Simulation summary

RuSi [Pm-3m, No. 221], Ta diffusion via vacancies, at a Ru lattice site with a paired Ru vacancy, rich limits bounded by the pure elements or by spontaneously forming vacancies, no competing compounds included by r²SCAN (remark: this method missed its lab check; an upper bound; diffusion in real samples may be far faster) -> diffusion activation energy at the equilibrium vacancy concentration under Ru-rich conditions 4.38 eV, diffusion activation energy at the equilibrium vacancy concentration under Si-rich conditions 4.11 eV